crystal; space group; system; method; result
SiSn; P6_3/mmc; -; PBEsol; volume 21.9 Å³ per atom
La-Pd-Ga compound LaPd2Ga3; P6/mmm; +1.2% biaxial strain in the (10-10) plane; PBE; "density of states within about 0.2 eV of the Fermi energy 0.407 states/eV per atom; energy difference ΔE with respect to the unstrained lattice 2.969 meV/atom; average in-plane stress (σxx + σyy)/2 (tensile > 0) 2.109 GPa"